| Compound | System | Functional | Shortest Cr–C distance [Å] |
|---|---|---|---|
| gaseous Cr(C6H6)⁻ | sextet, in loosely held pieces, anion of: (benzene)chromium | ωB97X-D3(BJ) | 4.406 |